First-principles data

At the DD-PBE0 on HSE06 geometries level, the magnesium-indium pair (Mg(Ga)–In(Ga)) in wurtzite GaN (charge 0, spin 1/2, about C1 symmetry, nucleus: Ga with 4 N at 1.91 to 1.96 Å, 1.91 Å from the atom with the most spin, the highest in isotropic coupling's size of 3 such) (remark: may not be the lowest state of this charge; the cell is far too small for this state; sensitive to the k-mesh) shows a ⁶⁹Ga nuclear quadrupole coupling eQV_zz/h of -11.5 MHz and a ∫(ρ↑ − ρ↓) dV over the atom's Voronoi cell of -0.002 electrons.
According to HSE06, the iron-aluminum pair (Fe(Ga)–Al(Ga)) in β-Ga₂O₃ (charge +1, spin 2, on the Ga site with 6 O at a mean 2.00 Å and the Ga site with 6 O at a mean 2.00 Å, about C1 symmetry, nucleus: Ga with 4 O at 1.82 to 1.90 Å, 3.29 Å from the atom with the most spin) (remark: the ground state is unsure) has a ⁶⁹Ga nuclear quadrupole coupling eQV_zz/h of 21.0 MHz, a η_EFG of 0.26, a ∫(ρ↑ − ρ↓) dV over the atom's Voronoi cell of 0.005 electrons, a PAW-sphere s spin population of the atom of 0.002 electrons, a N_p↑ − N_p↓ in the atom's PAW sphere of 0.003 electrons and an atomic d spin population ρ_d (PAW sphere) of 0.001 electrons.